Calculated properties

r2SCAN run on Cd3BeTe4 (I-42m, #121) finished: theoretical density = 5.628 g/cm3, mean nearest-neighbor separation = 2.610 angstrom, unit cell dimension a = 6.337 angstrom, unit-cell parameter c = 12.59 angstrom, average distance from the Be site to its 4 nearest neighbors = 2.475 angstrom
r2SCAN run on SnAl2Se (I-42d, #122) (remark: doubtful) finished: m_e* = 0.11 m_0
EAM (force field) run on hcp cobalt metal (P63/mmc, #194), -1% uniaxial strain along [1-100] finished: E_strain = 0.808 meV atom⁻¹, longitudinal stress in uniaxial tension (+) or compression (−) = -2.320 GPa
r²SCAN+rVV10 run on CrV5 (P4/mmm, #123) finished: density of electronic states g(E) within roughly 0.2 eV on either side of the Fermi level = 1.451 states/eV per atom
r2SCAN run on Mn5Ge (P-3m1, #164) finished: V/N = 14.9 Å^3/atom
MACE-MPA-0 (machine-learned potential) run on RuNbZrC (P63mc, #186) finished: polycrystalline shear modulus in the Voigt-Reuss-Hill approximation = 56.79 GPa, isotropic Young's modulus in the Voigt–Reuss–Hill (VRH) scheme = 155.2 GPa, single-crystal elastic constant C11 = 298.9 GPa, single-crystal elastic constant C12 = 130.7 GPa, single-crystal elastic constant C13 = 144.2 GPa, single-crystal elastic constant C33 = 311.6 GPa
PBEsol run on SnLiAs (R-3m, #166), -1% biaxial strain in the (10-10) plane finished: lowest optical phonon frequency at Γ (imaginary shown as negative) = 63.29 cm^-1
r2SCAN run on IrFe5 (Cmmm, #65) finished: unit cell dimension a = 4.120 angstrom, unit-cell edge length b = 8.765 angstrom, unit-cell parameter c = 4.106 angstrom, theoretical density = 10.56 g/cm3, mean nearest-neighbor separation = 2.506 angstrom
PBEsol run on B6Sb5P (P31m, #157) finished: lowest optical phonon frequency at Γ (imaginary shown as negative) = 97.61 cm^-1
PET-MAD-S 1.6 (machine-learned potential) run on rhombohedral barium bismuth oxide (R-3, #148), +2.25% biaxial strain in the (11-20) plane, other dimensions held finished: average in-plane normal stress (+ tensile, − compressive) = 5.107 GPa
HSE06 run on Zn3HgCd2S6 (P3m1, #156) finished: calculated E_g (direct) = 1.885 eV
PET-MAD-S 1.6 (machine-learned potential) run on In3AlAs3Bi (R3m, #160) finished: polycrystalline shear modulus in the Voigt-Reuss-Hill approximation = 23.14 GPa, isotropic Young's modulus in the Voigt–Reuss–Hill (VRH) scheme = 60.50 GPa, single-crystal elastic constant C11 = 84.09 GPa, single-crystal elastic constant C12 = 36.61 GPa, single-crystal elastic constant C13 = 32.73 GPa, single-crystal elastic constant C33 = 99.31 GPa